DFT results

The (001) surface of BaSi (space group Cmcm) (4.1 Å film) was studied in rSCAN (remark: doubtful: it includes the strain energy of another functional's geometry), where its surface formation energy equals 0.53 J/m^2.
triclinic SnPbSi4Ge6 (space group P1) was studied in PBE+SOC (remark: doubtful: it includes the strain energy of another functional's geometry), where its enthalpy of mixing ΔH_mix from the Cm end members SnSi2Ge3 and PbSi2Ge3 equals 1.697 meV/atom.
cubic gold (space group Fm-3m) was studied in PW91, where its electronic density of states near the Fermi level (within about 0.4 eV) equals 0.316 states/eV per atom.
Within PET-MAD-S 1.6 (machine-learned potential), 3C-silicon carbide (space group F-43m) is found to have an alloy formation energy referenced to the Fd-3m phases of carbon and silicon of -344.5 meV/atom.
Within DFT (PBEsol), CrB-type YGe(010) surface (16.1 Å film) is found to have an electronic density of states near the Fermi level (within about 0.2 eV) of 0.536 states/eV per atom.
The (010) surface of Ga2AlAs3 (space group Imm2) (12.1 Å film) was studied in r2SCAN+D4, where its conduction band minimum below the vacuum level equals 4.12 eV.
Within MACE-MPA-0 (machine-learned potential), rhombohedral Pb3Sn2SSe4(11-20) surface (space group R3m) (8.5 Å film) is found to have a surface formation energy of 0.17 J/m^2.
trigonal PtNiAl3(11-20) surface (space group P3m1) (8.3 Å film) was studied in DFT (PBE), where its work function φ equals 4.68 eV.
Within DFT (PBEsol), tetragonal Gd2BiO2(101) surface (space group I4/mmm) (7.4 Å film) is found to have an average nearest-neighbor distance of 2.396 angstrom, a distance between the top and bottom atomic planes of the slab of 5.906 angstrom and a shortest interatomic distance d_min of 2.125 angstrom.
Within PBE+U, orthorhombic HfVO4 (space group Pmn21) is found to have a maximum local spin moment of 1.076 μ_B.
A neutral O interstitial (O_{i}) in alpha-calcium pentafluoroaluminate (28-atom cell) was studied in DFT (PBE), where its calculated largest gap near E_F equals 3.305 eV and its calculated gap between the highest occupied and lowest unoccupied levels equals 3.305 eV.
trigonal Co2NiSi6(11-20) surface (space group P-3m1) (7.5 Å film) was studied in DFT (PBEsol), where its work function φ equals 5.06 eV.
A (010) thin film of tantala (about 13 Å thick, with S for the outermost O) was studied in DFT (PBE), where its average nearest-neighbor distance equals 2.057 angstrom, its thickness d from the bottommost to the topmost atom equals 13.12 angstrom and its first-neighbor distance from a substitutional site to the film's host atoms equals 2.328 angstrom.
Within PET-MAD-S 1.6+D3(BJ) (machine-learned potential), Bi4Sb2Te9 (space group Cm) is found to have a formation energy per atom of -0.24 eV per atom.
Within DFT (PBEsol), Zn substituting for Co in CoPdNi (space group P-3m1) (25% Zn) is found to have an electronic density of states near the Fermi level (within about 0.4 eV) of 1.210 states/eV per atom, a spin polarization around the Fermi energy of -59.91 %, a total magnetization of the cell of 8.438 μ_B and a maximum local spin moment of 1.813 μ_B.
Within HSE06 hybrid DFT, a (001) thin film of potassium iodide (about 10 Å thick) is found to have a calculated direct band gap of 5.013 eV.
The (010) surface of TaNbAsP (space group Imm2) (5.1 Å film) was studied in DFT (PBEsol), where its electronic density of states near the Fermi level (within about 0.2 eV) equals 0.990 states/eV per atom.
Within DFT (PBEsol), C49 hafnium digermanide(001) surface (7.5 Å film) is found to have a work function φ of 4.23 eV.
Within optB88-vdW, tetragonal RuCoSi2(110) surface (space group P4/mmm) (4.1 Å film) is found to have an electronic density of states near the Fermi level (within about 0.2 eV) of 0.737 states/eV per atom.
Rb2PbSnCl6 (space group P4/m) was studied in DFT (PBEsol), where its hole conductivity effective mass (directional harmonic mean) equals 0.207 m_e.
Within DFT-LDA, rhombohedral HfTaC2 (space group R-3m) is found to have an electronic density of states near the Fermi level (within about 0.4 eV) of 0.266 states/eV per atom.
rhombohedral ordered Cd0.2Zn0.8Se(11-20) surface (space group R3m) (4.0 Å film) was studied in PET-MAD-S 1.6+D3(BJ) (machine-learned potential), where its surface formation energy equals 0.46 J/m^2.
Within DFT (PBE), a neutral Ta monovacancy (V_{Ta}) (next to 6 N) in trigonal Ta2Nb2CN3 (space group P3m1) (32-atom cell) is found to have an electronic density of states near the Fermi level (within about 0.4 eV) of 0.353 states/eV per atom.
Within PET-OMat-S (machine-learned potential), monoclinic V2W3 (space group C2/m) is found to have a Hill shear modulus of 83.19 GPa and a Young's modulus (Voigt–Reuss–Hill average) of 224.3 GPa.
Within r2SCAN meta-GGA, I at the Te position (I_{Te}) (next to 3 Bi and 3 Y) in rhombohedral YBiTe3 (space group R3m) (under +0.8% of biaxial strain in the (0001) plane, 16.7% I) is found to have a calculated largest gap near E_F of 0.343 eV and a calculated gap between the highest occupied and lowest unoccupied levels of 0.000 eV.
rhombohedral GaAlNP (space group R3m) was studied in MACE-MPA-0 (machine-learned potential), where its average volume per atom equals 15.9 Å3/atom.
orthorhombic Cs2PdPt2Se4 (space group Fmmm) was studied in r2SCAN meta-GGA, where its average volume per atom equals 29.9 Å3/atom.
monoclinic ordered Ga0.6Al0.2In0.2As0.2Sb0.8 (space group Cm) was studied in r2SCAN+rVV10 (remark: doubtful: it includes the strain energy of another functional's geometry), where its formation energy per atom equals -0.24 eV per atom.
Within DFT (PBEsol), a neutral O interstitial (O_{i}) in trigonal Hf2ZrCN2 (space group P-3m1) (24-atom cell) is found to have an electronic density of states near the Fermi level (within about 0.4 eV) of 0.193 states/eV per atom.
Within r2SCAN meta-GGA, a neutral Si monovacancy (V_{Si}) (site 3 of 3) in rhombohedral ordered Ge0.7Si0.3 (space group R3m) (30-atom cell, Ge-rich) (remark: doubtful: it includes the strain energy of another functional's geometry) is found to have a defect formation energy of 3.12 eV.
Within non-SCC DFTB+LJ (tight binding), zinc-blende boron nitride(110) surface (3.8 Å film) is found to have a surface formation energy of 1.96 J/m^2.
Within EAM (force field), orthorhombic Mo3Al (space group Immm) is found to have an average volume per atom of 16.1 Å3/atom.